Computed values

Q: What does GGA-PBEsol give for the band of the symmetric Hf-N stretch of N bonded to two C and Hf (mixed with the rock of CH3 bonded to N; symmetric N-C stretch of CH3 bonded to N; one mode per cell) at the reacting site after the step Mg-O-H* + Hf(NMe2)4 → Mg-O-Hf(NMe2)3* + HNMe2 (earlier: MgCp2 binds at O-H and loses Cp as CpH, then H2O replaces the grafted group's Cp with OH, releasing CpH) on α-cristobalite SiO2(101) with 4.9 single silanols per nm² (1.6 nm² cell) (remark: such values missed their lab check in r2SCAN+rVV10; the product may have lower forms)?
A: The ν̃_harm is 519 1/cm.